Compound  Case  Theory  Remark  Result
Al(dmap)(CH3) adsorbed on Al/Ni-terminated NiAl(110)  dmap: 1-dimethylamino-2-propoxide  rev-vdW-DF2  -  d_C–O of the adsorbed species 1.44 Å; d_Al–N of the adsorbed species 2.16 Å; largest C-N bond length inside the adsorbate 1.49 Å
Ni(acac) adsorbed on Ni/Si-terminated NiSi(010) (axes b < a < c)  acac: acetylacetonate  rev-vdW-DF2  -  d_C–O of the adsorbed species 1.42 Å; d_Ni–O of the adsorbed species 2.17 Å
Al(dmap)(CH3)2 adsorbed on Al-terminated θ-CuAl2(001) precovered with 10.9 O per nm²  1.83 nm² cell, dmap: 1-dimethylamino-2-propoxide  rev-vdW-DF2  the surface itself rearranges; the layer rearranges into a lower form than its reference  d_C–O of the adsorbed species 1.43 Å; largest C-N bond length inside the adsorbate 1.52 Å
Ti(CH3C(CH3)O) adsorbed on Si-terminated C54-TiSi2(111)  -  rev-vdW-DF2  -  d_C–O of the adsorbed species 1.38 Å
MoCp(CO)(NO) adsorbed on Mo(110)  -  rev-vdW-DF2  -  d_C–O of the adsorbed species 1.35 Å; d_Mo–N of the adsorbed species 2.10 Å; d_N–O of the adsorbed species 1.48 Å